Simulation summary

| Compound | Case | Method | Remark | Result |
|---|---|---|---|---|
| amorphous In-Ga-Zn oxide (In:Ga:Zn = 3:1:1) | Ga atom (bonded to 5 O at 1.85 to 2.06 Å), defect-free, quenched sample 3 | r2SCAN with semicore states | such values missed their lab check; a learned potential made the glass | quadrupole coupling C_Q of ⁷¹Ga 17.3 MHz |
| Ga2O3 (amorphous) | Ga atom (bonded to 5 O at 1.89 to 1.95 Å), pristine structure from quench run 1 | HSE06 on r2SCAN geometries | such values missed their lab check; a learned potential made the glass | quadrupole coupling C_Q of ⁷¹Ga 12.6 MHz |
| a-Ga-Zn-O (cation ratio Ga:Zn = 5:1) | Ga atom (bonded to 4 O at 1.84 to 1.88 Å), pristine structure from quench run 2 | DFT (r2SCAN) | such values missed their lab check; a learned potential made the glass; the sign means little, as η is near 1 | quadrupole coupling C_Q of ⁷¹Ga 14.0 MHz; field-gradient asymmetry η 0.90 |
| a-InGaZnO4 obtained at a quenching rate of 270 K ps⁻¹ | Ga atom (bonded to 4 O; 3.40 Å from the defect) at interstitial H (charge +1; as a hydroxyl; nearest metals Ga at 2.5 Å, Zn at 2.5 Å, Ga at 2.7 Å, Ga at 3.4 Å and In at 3.4 Å) | LAK on r2SCAN geometries | such values missed their lab check; a learned potential made the glass | quadrupole coupling C_Q of ⁷¹Ga -19.8 MHz |
| amorphous In-Ga-Zn oxide (In:Ga:Zn = 1:4:1) | Ga atom (bonded to 4 O; 3.88 Å from the defect) at interstitial H (charge +1; as a hydroxyl; nearest metals In at 2.5 Å, In at 2.7 Å, Ga at 3.0 Å, In at 3.2 Å and In at 3.3 Å) | LAK on r2SCAN geometries | such values missed their lab check; a learned potential made the glass | quadrupole coupling C_Q of ⁷¹Ga -18.1 MHz |
| In-Ga-Zn oxide (amorphous, 1:1:2 metal atomic ratio) | Ga atom (bonded to 4 O; 3.25 Å from the defect) at an O vacancy holding one H (charge +1; as H on metal; the missing O was bonded to 1 In, 1 Ga and 1 Zn; nearest metals Ga at 1.6 Å, In at 2.1 Å, Zn at 2.4 Å, Zn at 3.2 Å and Zn at 3.3 Å) | LAK on r2SCAN geometries | such values missed their lab check; a learned potential made the glass | quadrupole coupling C_Q of ⁷¹Ga -18.2 MHz |
| a-In-Ga-O (cation ratio In:Ga = 1:2) | Ga atom (bonded to 4 O; 3.15 Å from the defect) at an O vacancy (charge 0; the missing O was bonded to 1 In and 3 Ga; nearest metals In at 1.8 Å, Ga at 1.9 Å, Ga at 2.3 Å, Ga at 2.3 Å and Ga at 3.2 Å) | HSE06 on r2SCAN geometries | such values missed their lab check; a learned potential made the glass | quadrupole coupling C_Q of ⁷¹Ga 13.5 MHz |
| In-Ga-Zn oxide (amorphous, 4:2:3 metal atomic ratio) | Ga atom (bonded to 5 O at 1.86 to 2.13 Å), pristine structure from quench run 3 | HSE06 on r2SCAN geometries | such values missed their lab check; a learned potential made the glass | quadrupole coupling C_Q of ⁷¹Ga 14.9 MHz |
| In-Ga-Zn oxide (amorphous, 1:2:1 metal atomic ratio) | Ga atom (bonded to 4 O; 3.91 Å from the defect) at interstitial H (charge +1; as a hydroxyl; nearest metals Ga at 2.5 Å, In at 2.7 Å, Zn at 2.7 Å, In at 2.9 Å and Ga at 2.9 Å) | LAK on r2SCAN geometries | such values missed their lab check; a learned potential made the glass; the sign means little, as η is near 1 | quadrupole coupling C_Q of ⁷¹Ga -13.2 MHz |
| In-Ga-Zn oxide (amorphous, 2:1:1 metal atomic ratio) | Ga atom (bonded to 4 O; 2.48 Å from the defect) at interstitial H (charge +1; as a hydroxyl; nearest metals Ga at 2.5 Å, Zn at 2.6 Å, In at 2.7 Å, Zn at 2.8 Å and In at 3.0 Å) | DFT (r2SCAN) | such values missed their lab check; a learned potential made the glass; includes a lasting rearrangement of the glass | quadrupole coupling C_Q of ⁷¹Ga 16.9 MHz; field-gradient asymmetry η 0.28 |
| In-Ga-Zn oxide (amorphous, 2:1:2 metal atomic ratio) | Ga atom (bonded to 4 O; 2.34 Å from the defect) at interstitial H (charge +1; as a hydroxyl; nearest metals Ga at 2.3 Å, Zn at 2.5 Å, In at 2.5 Å, Ga at 2.6 Å and Zn at 2.9 Å) | DFT (r2SCAN) | such values missed their lab check; a learned potential made the glass | quadrupole coupling C_Q of ⁷¹Ga -10.4 MHz; field-gradient asymmetry η 0.50 |
| In-Ga-Zn oxide (amorphous, 4:1:1 metal atomic ratio) | Ga atom (bonded to 5 O; to 4 O without the defect; 3.85 Å from the defect) at interstitial H (charge -1; as a hydroxyl; nearest metals In at 2.4 Å, Zn at 2.5 Å, In at 2.5 Å, In at 2.8 Å and In at 2.9 Å) | DFT (r2SCAN) | such values missed their lab check; a learned potential made the glass; metals trap two of the electrons, and in HSE06 such forms are almost never as stable as charge +1; includes a lasting rearrangement of the glass; the sign means little, as η is near 1 | quadrupole coupling C_Q of ⁷¹Ga 7.5 MHz; field-gradient asymmetry η 0.97 |
| In-Ga-Zn oxide (amorphous, 3:1:2 metal atomic ratio) | Ga atom (bonded to 4 O; 3.04 Å from the defect) at an O vacancy holding two H (charge +2; as one H on metal and a hydroxyl; the missing O was bonded to 2 In and 1 Ga; nearest metals Ga at 1.8 Å, In at 2.2 Å, In at 2.4 Å, Ga at 3.4 Å and Zn at 3.5 Å) | LAK on r2SCAN geometries | such values missed their lab check; a learned potential made the glass | quadrupole coupling C_Q of ⁷¹Ga -17.2 MHz |
| a-Ga-Zn-O (cation ratio Ga:Zn = 2:1) | Ga atom (bonded to 4 O; 2.39 Å from the defect) at an O vacancy holding one H (charge -1; as H on metal; the missing O was bonded to 3 Ga; nearest metals Ga at 1.8 Å, Ga at 2.4 Å, Ga at 2.5 Å, Ga at 2.6 Å and Zn at 3.0 Å) | HSE06 on r2SCAN geometries | such values missed their lab check; a learned potential made the glass; metals trap two of the electrons, and in HSE06 such forms are almost never as stable as charge +1; the sign means little, as η is near 1 | quadrupole coupling C_Q of ⁷¹Ga 11.9 MHz |
| a-In-Ga-O (cation ratio In:Ga = 1:1) | Ga atom (bonded to 6 O; 3.30 Å from the defect) at an O vacancy holding two H (charge +2; as one H on metal and a hydroxyl; the missing O was bonded to 1 In and 2 Ga; nearest metals Ga at 1.6 Å, In at 2.1 Å, Ga at 2.7 Å, Ga at 3.0 Å and In at 3.2 Å) | DFT (r2SCAN) | such values missed their lab check; a learned potential made the glass | quadrupole coupling C_Q of ⁷¹Ga -13.6 MHz; field-gradient asymmetry η 0.51 |
| a-In-Ga-O (cation ratio In:Ga = 1:5) | Ga atom (bonded to 5 O at 1.87 to 1.95 Å), pristine structure from quench run 2 | HSE06 on r2SCAN geometries | such values missed their lab check; a learned potential made the glass | quadrupole coupling C_Q of ⁷¹Ga 7.6 MHz |
| In-Ga-Zn oxide (amorphous, 1:1:4 metal atomic ratio) | Ga atom (bonded to 4 O at 1.82 to 1.86 Å), pristine structure from quench run 3 | DFT (r2SCAN) | such values missed their lab check; a learned potential made the glass | quadrupole coupling C_Q of ⁷¹Ga 6.4 MHz; field-gradient asymmetry η 0.60 |
| In-Ga-Zn oxide (amorphous, 1:3:2 metal atomic ratio) | Ga atom (with a share of the trapped electrons; neighbours O at 1.94, 1.97 and 1.98 Å; nearest metal Zn at 2.46 Å; 1.47 Å from the defect) at an O vacancy (charge 0; the missing O was bonded to 1 In, 1 Ga and 2 Zn; nearest metals Ga at 1.5 Å, Zn at 1.5 Å, Zn at 2.3 Å, In at 2.7 Å and Ga at 3.4 Å) | HSE06 on r2SCAN geometries | such values missed their lab check; a learned potential made the glass | quadrupole coupling C_Q of ⁷¹Ga -27.1 MHz; field-gradient asymmetry η 0.43 |
| In-Ga-Zn oxide (amorphous, 2:3:1 metal atomic ratio) | Ga atom (bonded to 4 O; 3.60 Å from the defect) at an O vacancy holding one H (charge +1; as H on metal; the missing O was bonded to 1 In and 2 Ga; nearest metals Ga at 1.7 Å, In at 2.0 Å, Ga at 2.8 Å, Ga at 2.9 Å and Ga at 3.3 Å) | LAK on r2SCAN geometries | such values missed their lab check; a learned potential made the glass | quadrupole coupling C_Q of ⁷¹Ga 21.5 MHz |
| In-Ga-Zn oxide (amorphous, 1:3:6 metal atomic ratio) | Ga atom (bonded to 4 O; 3.55 Å from the defect) at an O vacancy holding one H (charge -1; as H on metal; the missing O was bonded to 1 In, 1 Ga and 2 Zn; nearest metals Ga at 1.9 Å, Zn at 2.0 Å, Zn at 2.3 Å, In at 2.9 Å and Zn at 3.5 Å) | HSE06 on r2SCAN geometries | such values missed their lab check; a learned potential made the glass; it may ionize in a larger cell; metals trap two of the electrons, and in HSE06 such forms are almost never as stable as charge +1 | quadrupole coupling C_Q of ⁷¹Ga 24.8 MHz |
| In-Ga-Zn oxide (amorphous, 2:2:1 metal atomic ratio) | Ga atom (bonded to 5 O at 1.87 to 2.14 Å), pristine structure from quench run 6 | LAK on r2SCAN geometries | such values missed their lab check; a learned potential made the glass | quadrupole coupling C_Q of ⁷¹Ga -11.2 MHz |
| amorphous In-Ga oxide (In:Ga = 2:1) | Ga atom (bonded to 4 O; 3.80 Å from the defect) at interstitial H (charge +1; as a hydroxyl; nearest metals Ga at 2.4 Å, In at 2.7 Å, Ga at 2.8 Å, Ga at 3.0 Å and In at 3.2 Å) | HSE06 on r2SCAN geometries | such values missed their lab check; a learned potential made the glass | quadrupole coupling C_Q of ⁷¹Ga -24.6 MHz |
| a-Ga-Zn-O (cation ratio Ga:Zn = 1:2) | Ga atom (neighbours O at 1.79, 1.84 and 1.86 Å; H at 1.65 Å; nearest metal Zn at 2.98 Å; 1.65 Å from the defect) at an O vacancy holding one H (charge +1; as H on metal; the missing O was bonded to 2 Ga and 1 Zn; nearest metals Ga at 1.8 Å, Zn at 1.9 Å, Zn at 2.5 Å, Ga at 3.2 Å and Zn at 3.6 Å) | LAK on r2SCAN geometries | such values missed their lab check; a learned potential made the glass; includes a lasting rearrangement of the glass | quadrupole coupling C_Q of ⁷¹Ga -8.5 MHz; field-gradient asymmetry η 0.88 |